Simulation summary

According to scalar-relativistic PBE0, a pair of neutral Be and Ba atoms in vacuum (lowest-energy state found, with respect to the isolated atoms) (remark: not checked against measurements) has an interaction energy (0.4 Å apart) of 908.7 eV, an interaction energy (0.45 Å apart) of 679.3 eV, an interaction energy (0.5 Å apart) of 516.1 eV, an interaction energy (0.6 Å apart) of 306.8 eV, an interaction energy (0.7 Å apart) of 190.6 eV and an interaction energy (0.8 Å apart) of 124.7 eV.